| crystal | space group | case | method | remark | result |
|---|---|---|---|---|---|
| diamond cubic Si | - | selenium–oxygen complex (Se_{Si}–O_{i}), charge 0, Cs symmetry, atom: the defect's O, with 2 Si as neighbours | r2SCAN | - | Si-O-Si angle 153 deg |
| wurtzite GaN | P63mc | interstitial nickel, charge +2, spin 1, about C3v symmetry, nucleus: N with 4 Ga at 1.99 to 2.01 Å and 1 Ni at 2.32 Å, 2.32 Å from the atom with the most spin, mean of 3 alike | HSE06 | - | integrated p spin density inside the atomic PAW sphere 0.049 electrons |
| a-InGaO (In:Ga = 1:1) | - | O atom (bonded to 1 In and 2 Ga; 3.76 Å from the defect) at interstitial H (charge -1; as a hydroxyl; nearest metals Ga at 2.4 Å, Ga at 2.5 Å, In at 2.7 Å, In at 2.7 Å and Ga at 2.7 Å) | r2SCAN | such values missed their lab check; a learned potential made the glass; metals trap two of the electrons, and in HSE06 such forms are almost never as stable as charge +1; includes a lasting rearrangement of the glass | nuclear quadrupole coupling constant C_Q of ¹⁷O 6.43 MHz; asymmetry parameter η of the electric field gradient tensor 0.34 |
| H2O adsorbed on the N-terminated (10-11) surface of ε-TaN | - | - | r2SCAN+rVV10//rev-vdW-DF2 | the same calculation in rev-vdW-DF2 missed its lab check | Ead (negative = bound) -1.46 eV |
| bismuth interstitial in amorphous Ta36Si14N50 | - | optimized from starting points in the largest free-volume pockets, avg. over sites | PBEsol on r2SCAN geometries | the same calculation in r2SCAN missed its lab check; a learned potential made the glass; some hops end in hardly any well; the glass settled further at some sites; other atoms move most in some hops; single hops understate the barrier to diffusion | Em of the easiest single hop 2.11 eV; dissolution energy at the saddle point of the lowest-barrier hop, relative to bulk Bi 3.80 eV |
| interstitially C-doped Σ17 (1 -5 5)/(-7 -1 1) asymmetric GB (61.9°) in CoSi2 (C1, fluorite) | - | stability rank 97 (of 107 sites, from the most stable down) by ML interatomic potential, 0.99 solute atoms per nm² of area | r2SCAN + Landauer transport | this method missed its lab check on pure metals' clean boundaries; may not be converged | ΔγGB (specific resistance change from the clean GB) 0.16 fΩ m²; RA product 3.13 fΩ m²; mean electron reflectivity seen from the (1 -5 5) grain 71.5 %; mean electron reflectivity seen from the (-7 -1 1) grain 71.2 %; Landauer conductance per unit area 0.2280 ×10¹⁵ S/m² |
| the gas-phase dissociation InMe3(OMe2) → InMe2(OMe2) + CH3 | - | - | B2GP-PLYP-D3(BJ)//ωB97X-D3(BJ) | not checked against measurements | bond dissociation energy at 0 K 2.77 eV |
| thermal ALD of RuAl on Al-terminated RuAl(100) from Ru(C6H6)(chd), then Al(CH3)2Cl, then H2 | - | doses: 10 Pa for 2 s then 100 Pa for 10 s then 100 Pa for 10 s, with 5 s purges, chd: 1,3-cyclohexadiene | a mean-field microkinetic model on optB88-vdW//rev-vdW-DF2 (worse than guessing on published processes) | this model missed its lab check; growth from the precursor alone may be false; the model has no sink for the precursor's carbon, so any that stays limits growth; no growth of RuAl, with solid C favoured; that may be false, as this functional puts deposition too far uphill | net Al GPC at 300 °C 0.00 atoms/nm²; net Ru GPC at 300 °C 0.00 atoms/nm² |
| Cu | Fm-3m | cleavage along a (111) plane doped with Mn at Cu sites, manganese sheet concentration 4.52/nm², equivalent to 1 in every 4 primitive planar cells, neutral supercell, split at an interlayer distance of 2.06 Å | r2SCAN | this method missed its lab check | relaxed ΔW_sep per Mn atom (bulk-to-surface E_seg, negative if embrittling) -0.21 eV; change in relaxed work of separation ΔW_sep/W_sep,0 relative to the pure crystal -4.8 % |
| charge-compensated La/Al co-doped polar orthorhombic Hf0.5Zr0.5O2 (Pca2_1) with La on 3.12% and Al on 3.12% of cation sites and vacancies on 1.56% of O sites | - | σ = 0, Hf15Zr15LaAlO63 SQS (one configuration), monodomain, direction 1 = longest axis, direction 3 = +P defined from the fluorite structure | PBEsol | not checked against measurements | d33 -3.1 pm/V; d31 -1.7 pm/V; d32 -3.1 pm/V; d15 -2.3 pm/V; d24 7.0 pm/V; effective piezoelectric coefficient d33,f of a clamped film along c -4.62 pm/V |
| 4H-SiC | P63mc | Ti on Si's site next to interstitial C, 4H polytype, charge -2, Cs symmetry, local vibrational mode: the 2nd highest of 2, mainly a stretch of Si-C | r2SCAN | - | change in harmonic wavenumber when the defect's carbon-12 atom is replaced by carbon-13 -16.7 cm⁻¹; change in harmonic wavenumber when one carbon-12 atom 1.46 Å from the defect's carbon is replaced by carbon-13 -16.3 cm⁻¹ |
| gas-phase ion-pair formation e⁻ + TaCl5(NCMe) → TaCl4(NCMe)⁺ + Cl⁻ + e⁻ | - | NCMe: acetonitrile | ωB97M-V//ωB97X-D3(BJ) | not checked against measurements | reaction threshold energy from thermochemistry at 0 K 6.45 eV |